1. amorphous oxide of Ga and Zn in the atomic ratio 1:2, Ga atom (bonded to 4 O; 3.34 Å from the defect) at interstitial H (charge +1; as a hydroxyl; nearest metals Zn at 2.4 Å, Zn at 2.5 Å, Zn at 2.6 Å, Zn at 3.2 Å and Zn at 3.2 Å): r²SCAN (remark: such values missed their lab check; a learned potential made the glass) ⁷¹Ga quadrupolar coupling constant C_Q 19.4 MHz, quadrupolar asymmetry parameter ηQ 0.50
2. reaction Ru(dmbd)(CO)3* → Ru(CO)3* + dmbd* on Al/Ru-terminated RuAl(110), dmbd: 2,3-dimethylbutadiene: RPBE//rev-vdW-DF2 (remark: only an estimate, as no saddle converged) activation energy (Ea) relative to the adsorbed reactant state 1.17 eV, TS energy vs. gas-phase reactant 0.76 eV
3. β-Si3N4(0001) with 6.0 × 10¹⁴ NH2/cm² and 6.0 × 10¹⁴ NH/cm², etch step (*N)2(*NH)TiF + HCl(g) → (*N)2TiClF···*NH2 (HCl adding across the Ti-N back bond (to *NH); Ti in place of the reacting Si atom), 1.50 nm² cell: r²SCAN+rVV10 zero-point vibrational energy (ZPVE) contribution to the reaction energy from isolated reactants to product 0.18 eV
4. Q³ α-cristobalite SiO2(101) surface (4.9 SiOH nm⁻²), band of the O-H stretch of weakly hydrogen-bonded OH bonded to Si (the higher in wavenumber of 2 such; 3 modes per cell) at the reacting site before the step O-H* + HfI4 → O-HfI3* + HI, 1.6 nm² cell: rev-vdW-DF2 (remark: such values missed their lab check in r2SCAN+rVV10) intensity-weighted band centre (harmonic) 3622 1/cm